Simulation summary

At the ωB97M-V/SMD//B3LYP-D4 level, the aqueous oxidation of the Si-Si bond of SiH-Si across the dimer of a nine-atom cage cut from Si(100) and capped with H (a cluster model of silicon) by peracetic acid (3 further explicit waters, etchant at 1 mol/L, one-step oxidation) (remark: this method missed its lab check) shows a reactant complex (RC) electronic energy relative to infinitely separated reactants of -33.4 kJ/mol, an electronic energy of the transition state relative to the separated reactants (2 Si-O bonds form, Si-Si breaks, O-O breaks and 4 H transfers) of 57.0 kJ/mol and a ΔE_elec of the product complex vs. separated reactants of -516.2 kJ/mol. According to ωB97M-V/SMD//B3LYP-D4, the aqueous oxidation of the Ge-Ge bond of GeH2(GeH3)-GeH3 (a cluster model of germanium) by H2O2 with F⁻ (one-step oxidation by 1 molar preassociated etchant with 3 added explicit waters) (remark: this method missed its lab check) has a reactant complex (RC) electronic energy relative to infinitely separated reactants of -25.5 kJ/mol and a ΔE_elec of the product complex vs. separated reactants of -372.2 kJ/mol.